{"formula": "Mo(PF3)3* on the Mo/N-terminated β-Mo2N(001) surface", "xc": "r2SCAN+rVV10//rev-vdW-DF2", "remark": "the same calculation in rev-vdW-DF2 missed its lab check", "formation energy relative to Mo(s), HF(g), PH3(g) and H2(g) [eV]": -8.15}
{"formula": "surface-bound SiHCl2 on silicon-terminated TaSi2(10-12)", "xc": "optB88-vdW//rev-vdW-DF2", "remark": "the same calculation in rev-vdW-DF2 missed its lab check; some starts fell apart, so it may be short-lived", "formation energy w.r.t. HCl(g) + SiH4(g) + H2(g) [eV]": -2.48}
{"formula": "CCHCHCCHCO adsorbed on the Rh(211) surface", "xc": "r2SCAN+rVV10//rev-vdW-DF2", "remark": "the same calculation in rev-vdW-DF2 missed its lab check; the slab's lower magnetic state isn't used", "formation energy w.r.t. CH4(g) + H2O(g) + H2(g) [eV]": 6.34}
{"formula": "CHCHCHCC adsorbed on Ru(10-11)", "xc": "rev-vdW-DF2", "remark": "this method missed its lab check", "formation energy (reference species: CH4(g), H2(g)) [eV]": 4.07}
{"formula": "CH3CHCH adsorbed on Mo(111)", "xc": "optB88-vdW//rev-vdW-DF2", "remark": "the same calculation in rev-vdW-DF2 missed its lab check", "formation energy (reference species: CH4(g), H2(g)) [eV]": 1.77}
{"formula": "Al(N(CH3)2)(acac) adsorbed on Al/Sc-terminated Al3Sc(111)", "case": "acac: acetylacetonate", "xc": "optB88-vdW//rev-vdW-DF2", "remark": "the same calculation in rev-vdW-DF2 missed its lab check", "ΔEf (vs. Al(s), CH4(g), H2O(g), NH3(g), H2(g)) [eV]": 3.15}
{"formula": "Zn(dmap) adsorbed on Ni(111)", "case": "dmap: 1-dimethylamino-2-propoxide", "xc": "rev-vdW-DF2", "remark": "this method missed its lab check", "ΔEf (vs. Zn(s), CH4(g), H2O(g), NH3(g), H2(g)) [eV]": 2.78}
{"formula": "adsorbed SiN on the Si-terminated (011) facet of PtSi (axes chosen so that b < a < c)", "xc": "RPBE//rev-vdW-DF2", "remark": "the same calculation in rev-vdW-DF2 missed its lab check", "formation energy w.r.t. NH3(g) + SiH4(g) + H2(g) [eV]": 1.08}
{"formula": "Al/Co-terminated CoAl(110) slab with adsorbed Al(iPr-amd)(C2H5)", "case": "iPr-amd: N,N'-diisopropylacetamidinate", "xc": "r2SCAN+rVV10//rev-vdW-DF2", "remark": "the same calculation in rev-vdW-DF2 missed its lab check; the slab's lower magnetic state isn't used", "formation energy relative to Al(s), CH4(g), NH3(g) and H2(g) [eV]": 5.91}
{"formula": "adsorbed H atom on CH3C-precovered Ir(111), CH3C precoverage 3.9 × 10¹⁴ cm⁻²", "case": "A = 1.03 nm²", "xc": "optB88-vdW//rev-vdW-DF2", "remark": "the same calculation in rev-vdW-DF2 missed its lab check on clean surfaces", "formation energy relative to H2(g) [eV]": -0.43, "change in E_ads with respect to the pristine surface (positive = less strongly bound) [eV]": 0.04}
{"formula": "Nb(CH3NCH2)(N(CH3)2)4 adsorbed on Si-terminated NbSi2(10-12)", "xc": "r2SCAN+rVV10//rev-vdW-DF2", "remark": "the same calculation in rev-vdW-DF2 missed its lab check", "formation energy relative to Nb(s), CH4(g), NH3(g) and H2(g) [eV]": 8.52}
{"formula": "F-doped amorphous Ga-Zn-O (one F_O, Ga:Zn = 5:1)", "case": "O site, originally CN = 3 with r(O–Ga) = 1.79, 1.88, 1.91 Å, EC − EF = 0, w.r.t. ½F2 and ½O2", "xc": "HSE06", "remark": "a learned potential made the glass; not checked against measurements; one site in one model", "ΔEf (charge +1) [eV]": 1.00, "ΔEf (charge -1) [eV]": -0.35}